DFT results

crystal; case; functional; remark; result
amorphous SiO₂ with 4.1 OH groups/nm²; "C atom (in C4H12NSi; bonded to 3 H and C; one of 2 alike) of the adsorbed product of the step O-H* + SiH2(NEt2)2 → O-SiH2(NEt2)* + HNEt2, coverage = 0.69/nm2"; r2SCAN ΔSCF on r2SCAN+rVV10 geometries; "its lab check passed, but had no case like this; one small patch, and a learned potential made the glass; the surface is metastable, as it has a lower form; the product may have lower forms"; core-level C 1s binding energy (from the vacuum level of the adsorbate-free surface, calibrated to one measured line) 290.17 eV
amorphous HfO₂ with 6.7 OH groups/nm²; "C atom (bonded to 3 H and Si; one of 3 alike) of intact adsorbed SiMe3(OMe), coverage = 0.84/nm2"; r2SCAN ΔSCF on r2SCAN+rVV10 geometries; "its lab check passed, but had no case like this; one small patch, and a learned potential made the glass"; core-level C 1s binding energy (from the vacuum level of the adsorbate-free surface, calibrated to one measured line) 288.98 eV
O-precovered Ru(0001) (0.25 ML, hcp sites, 2×2); "C atom (bonded to 3 H and Si; C-Si 1.86 Å; one of 4 alike) of intact adsorbed SiMe3(NHSiMe3), coverage = 0.99/nm2"; r2SCAN ΔSCF on r2SCAN+rVV10 geometries; "its lab check passed, but had no case like this; the hole is probably overscreened in this small cell"; core-level C 1s binding energy (from the Fermi level, calibrated to one measured line) 284.09 eV
pristine molybdenum (110) substrate; "C atom (in C4H9S; bonded to 2 H and 2 C; the higher in binding energy of 2 such) of reacted BuSH (split into C4H9S (on Mo) and H (on Mo)), coverage = 0.89/nm2"; RPBE ΔSCF on r2SCAN+rVV10 geometries; "its lab check passed, but had no case like this; other products may be lower"; core-level C 1s binding energy (from the Fermi level, calibrated to one measured line) 285.06 eV
amorphous Al₂O₃ with 7.2 OH groups/nm²; "C atom (in C6H19AlN3; bonded to 3 H and N; C-N 1.48 Å; one of 2 alike) of reacted Al(NMe2)3 (turned into C6H19AlN3 (with H from the slab, on Al and O)), coverage = 0.90/nm2"; HSE06 ΔSCF on r2SCAN+rVV10 geometries; "its lab check passed, but had no case like this; one small patch, and a learned potential made the glass; the surface is metastable, as it has a lower form; other products may be lower"; core-level C 1s binding energy (from the vacuum level of the adsorbate-free surface, calibrated to one measured line) 291.93 eV
Si(100)-(2×1), with one H on each dimer atom; "C atom (in C9H24HfN3; bonded to 3 H and N; one of 3 alike) of the adsorbed product of the step Si-H* + Hf(NEtMe)4 → Si-Hf(NEtMe)3* + HNEtMe, coverage 0.85 per nm²"; r2SCAN ΔSCF on r2SCAN+rVV10 geometries; "its lab check passed, but had no case like this; the product may have lower forms"; core-level C 1s binding energy (from the vacuum level of the adsorbate-free surface, calibrated to one measured line) 290.36 eV
pristine iridium (111) substrate; "C atom (in CH3; bonded to 3 H, and to Ir of the surface; one of 2 alike) of reacted InMe3 (split into CH3In (on Ir) and 2 × CH3 (on Ir)), coverage = 0.98/nm2"; r2SCAN ΔSCF on r2SCAN+rVV10 geometries; "its lab check passed, but had no case like this; other products may be lower"; core-level C 1s binding energy (from the Fermi level, calibrated to one measured line) 282.73 eV